First-principles data

| Crystal | Space group | Theory | Result |
|---|---|---|---|
| triclinic KLi2SiF8 | P-1 | DFT (r2SCAN) | conduction-band effective mass at 6° to the b direction 4.5 m_0; me* (5° from [100]) 18 m_0 |
| cubic Tb3SiBr3 | I4132 | r2SCAN+rVV10 | unscreened Drude plasma energy 1.98 eV; lowest plasmon energy 12.19 eV; solar energy absorption of an opaque layer 65 %; T_vis of a 10 nm film 61 %; mean imaginary dielectric constant ε₂ due to interband transitions at wavelengths of 800 to 2500 nm 15 |
| monoclinic Ni3Zn2B | C2/m | DFT (r2SCAN) | average Ni Bader charge -0.11 e; average Zn Bader charge 0.25 e; average B Bader charge -0.18 e |
| monoclinic BaOs2O8 | C2/m | r2SCAN+rVV10 | shortest Os–O distance 1.74 angstrom; shortest Ba–O distance 2.78 angstrom |
| monoclinic RhI2Br | C2/m | r2SCAN+rVV10 shifted to the HSE06 gap | theoretical onset–gap separation (E_onset − E_gap) 0.44 eV; direct-transition absorption onset at α = 10 × 10⁴ cm⁻¹ 2.51 eV; α_dir(589 nm) 0.00 per μm; η_max of an ideal 0.5 μm thick solar cell (direct transitions only) 13.8 % |
| rhombohedral Na3PaNp3S8 | R-3m | DFT (r2SCAN) | mh (∥ ab) 17 m_0 |
| monoclinic Zn2Si2As3P | C2 | DFT (r2SCAN) | electric field gradient Vzz at Zn 1.54 ×10²¹ V/m²; η of the EFG at Zn 0.73; absolute value of eQV_zz/h at the zinc nucleus 4.54 MHz; highest nuclear quadrupole resonance frequency of zinc 1.26 MHz; electric field gradient Vzz at Si -0.191 ×10²¹ V/m²; η of the EFG at Si 0.99 |
| cubic Zr3NiAl2N | Fd-3m | DFT (r2SCAN) | lightness in the CIE L*a*b* color space 77; a* -4; CIELAB b* 11; CIELAB chroma C* 12 |
| tetragonal Ca3Cu2O4F2 | I4/mmm | r2SCAN+U | electric field gradient Vzz at Cu -5.41 ×10²¹ V/m²; η of the EFG at Cu 0.00; absolute value of eQV_zz/h at the copper nucleus 28.8 MHz; highest nuclear quadrupole resonance frequency of copper 14.4 MHz; electric field gradient Vzz at O 9.66 ×10²¹ V/m²; η of the EFG at O 0.38 |
| Ba8RhAs3Cl4 | R-3m | r2SCAN+rVV10 | shortest Ba–Rh distance 3.11 angstrom; shortest Ba–As distance 3.20 angstrom; shortest Ba–Cl distance 3.35 angstrom |
| orthorhombic ScPd6Cu5 | Cmmm | DFT (r2SCAN) | V/N 13.8 Å³ per atom |
| Sr2Ag6Zn | P-3m1 | DFT (r2SCAN) | R at λ = 450 nm 72 %; R at λ = 550 nm 77 %; R at λ = 633 nm 78 %; R at λ = 650 nm 77 % |
| tetragonal SrY4Au5 | P4/mmm | DFT (r2SCAN) | N_4d(EF) of Sr in states/(eV·Sr atom) 0.56; N_4d(EF) of Y in states/(eV·Y atom) 0.68; N_5d(EF) of Au in states/(eV·Au atom) 0.073 |
| rhombohedral CaPtAl2 | R3m | DFT (r2SCAN) | unscreened Drude plasma energy 5.35 eV; unscreened plasma energy (minimum over polarisation directions) 4.64 eV; lowest plasmon energy 13.72 eV; LSPR quality factor −ε′/ε″ (λ = 633 nm) 0.46; solar energy absorption of an opaque layer 40 %; T_vis of a 10 nm film 41 % |
| cubic Rb4CaCd3F12 | Im-3m | DFT (r2SCAN) | Pugh's ratio B/G 2.32; speed of longitudinal sound waves 4.66 km s⁻¹; transverse sound velocity 2.44 km s⁻¹; average acoustic velocity 2.73 km s⁻¹; Debye characteristic temperature 314 K; minimum lattice thermal conductivity 0.79 W m-1 K-1 |
| rhombohedral La2Ni3Rh | R-3m | DFT (r2SCAN) | plasma frequency 3.34 eV; square root of the mean-square Fermi velocity 3.26 ×10⁵ m/s; electrical resistivity times electron MFP 15.1 ×10⁻¹⁶ Ω m²; lowest Drude plasma frequency 3.16 eV; max. plasma freq. 3.43 eV; ρλ along the most favorable axis 14.3 ×10⁻¹⁶ Ω m² |
| tetragonal Hf2WZn | P4/mmm | DFT (r2SCAN) | shortest Hf–W distance 2.85 angstrom; shortest Hf–Zn distance 2.91 angstrom |
| K2Y2UTe6 | C2/m | r2SCAN+rVV10 | Te 5s orbital occupancy per atom 1.7; barycentre of the filled part of the Te 5s band referenced to the valence band edge Ev -10.18 eV; Te 5p orbital occupancy per atom 4.7; barycentre of the filled part of the Te 5p band referenced to the valence band edge Ev -1.76 eV |
| rhombohedral Ti2In2C | R-3m | DFT (r2SCAN) | R at λ = 450 nm 54 %; R at λ = 550 nm 55 %; R at λ = 633 nm 56 %; R at λ = 650 nm 57 % |
| ScCrO4 | C2221 | r2SCAN+U | μ0M 0.15 T |
| Cs2HgPu3O12 | C2/m | hybrid DFT (HSE06) | theoretical direct gap Eg^dir 2.61 eV |
| cubic ZrCo4Ag | F-43m | DFT (r2SCAN) | interband contribution to ε2 at 0.5 eV 60; interband contribution to ε2 at 0.75 eV 64; interband contribution to ε2 at 1 eV 59; interband contribution to ε2 at 1.25 eV 29; interband contribution to ε2 at 1.5 eV 37; interband contribution to ε2 at 2 eV 21 |
| triclinic C6H11Cd2Cl5N2O3 | P-1 | r2SCAN+rVV10 | bulk modulus K 18 GPa |
| tetragonal HgTl2Pb2 | I4/mmm | DFT (r2SCAN) | V/N 29.9 Å³ per atom |